Simulation summary

According to RPBE//r2SCAN+rVV10, the etch reaction SnF4(s) + 3 H2(g) → SnH3F(g) + 3 HF(g) of bulk solid phase of SnF4 in I4/mmm (remark: only r2SCAN+rVV10 has a lab check's verdict) has a ΔE_overall per atom removed of 1.10 eV.
At the ωB97M-V//r2SCAN+rVV10 level, the reaction Hf* + 4 F* + Hhfac(g) → Hf vacancy + HfF3(hfac)(g) + HF(g) at a top Hf atom (originally bonded to 6 F; already out on the surface, 6.3 Å from its lattice site) on fluorinated (-111) facet of m-HfO2 carrying 18.3 F per square nanometre (rebuilt surface, 1.31 nm² simulation cell) (remark: r2SCAN+rVV10 missed its lab check on which materials etch; the surface has many rebuilt forms, and lower ones may exist; the surface is metastable, as it has a lower form) shows a ΔE_overall per atom removed of 2.41 eV.
At the RPBE//r2SCAN+rVV10 level, the reaction Zr* + 4 F* + CH3OH(g) → Zr vacancy + ZrF3(OCH3)(g) + HF(g) at a top Zr atom (originally bonded to 6 F) on ZrF4 in the amorphous phase (1.39 nm² supercell) (remark: r2SCAN+rVV10 missed its lab check on which materials etch; one site of one small amorphous model) shows a ΔE_overall per atom removed of 1.75 eV.
At the ωB97M-V//r2SCAN+rVV10 level, the reaction Cd* + 2 F* + Ga(NMe2)3(g) → Cd vacancy + CdF(NMe2)(g) + GaF(NMe2)2(g) at a top Cd atom (originally bonded to 7 F) on (111) surface of CdF2 (1.50 nm² supercell) (remark: r2SCAN+rVV10 missed its lab check on which materials etch) shows a ΔE_overall per atom removed of 4.65 eV.
According to ωB97M-V//r2SCAN+rVV10, the reaction Al* + 3 F* + HNMe2(g) → Al vacancy + AlF2(NMe2)(g) + HF(g) at a top Al atom (originally bonded to 6 F) on six-coordinate site of α-AlF3(01-12) (1.92 nm² supercell) (remark: r2SCAN+rVV10 missed its lab check on which materials etch) has a ΔE_overall per atom removed of 6.39 eV.
At the r2SCAN+rVV10 level, the etch reaction GaF3(s) + CH3CN(g) → GaF3(CH3CN)(g) of bulk solid phase of GaF3 in R-3c shows a ΔE_overall per atom removed of 1.66 eV.
At the RPBE//r2SCAN+rVV10 level, the reaction Hf* + 4 F* + 3 H(Me2amd)(g) → HfF(Me2amd)3(g) + 3 HF(g) (Me2amd = N,N'-dimethylacetamidinate) at the added Hf atom (originally bonded to 6 F) on (100) HfF4 with one additional HfF4 unit (1.52 nm² supercell) (remark: r2SCAN+rVV10 missed its lab check on which materials etch) shows a ΔE_overall per atom removed of 2.26 eV.
At the HSE06-D3(BJ)//r2SCAN+rVV10 level, the reaction Hf* + 4 F* + 4 HCOOH(g) → Hf vacancy + Hf(HCOO)4(g) + 4 HF(g) at a top Hf atom (originally bonded to 6 F) on HfOF2 in the amorphous phase (1.39 nm² supercell) (remark: r2SCAN+rVV10 missed its lab check on which materials etch; one site of one small amorphous model) shows a ΔE_overall per atom removed of 3.28 eV.